fourth transition state in the aqueous cleavage of the Ge-Ge bond of Ge(OGeH3)3-GeH3 (a cluster model of germanium under its native oxide) by F⁻, 3 further explicit waters, etchant at 1 mol/L, associative path; at this point: H transfer | ωB97M-V/SMD//B3LYP-D4 | q_IAO(central Ge) 1.71 e | IAO charge on the leaving Ge -0.14 e
second intermediate in the aqueous cleavage of the Ge-Ge bond of Ge(OH)2-Ge on an edge of a ten-atom cage cut from germanium and capped with H, as on a (100) face (a cluster model of germanium) by OH⁻, 3 further explicit waters, etchant at 1 mol/L, associative path; at this point: with the bond broken and a new group on the center | ωB97M-V/SMD//B3LYP-D4 | q_IAO(central Ge) 1.36 e | IAO charge on the leaving Ge -0.39 e
IM2 in H3PO4-assisted H2O cleavage of the Ge–Si bond of the SiGe model cluster GeH(SiH3)(OH)–SiH3 in water, 3 further explicit waters, etchant at 1 mol/L, direct path with no adduct; at this point: with the bond broken and a new group on the center | ωB97M-V/SMD//B3LYP-D4 | q_IAO(central Ge) 0.98 e | IAO charge on the leaving Si -0.22 e
second intermediate in the aqueous cleavage of the Ge-Ge bond of Ge(GeH3)(OH)2-GeH3 (a cluster model of germanium) by F⁻, 2 further explicit waters, etchant at 1 mol/L, associative path; at this point: with the bond broken and a new group on the center | ωB97M-V/SMD//B3LYP-D4 | q_IAO(central Ge) 1.37 e | IAO charge on the leaving Ge -0.40 e | Ge–F Wiberg index for the newly created bond 0.57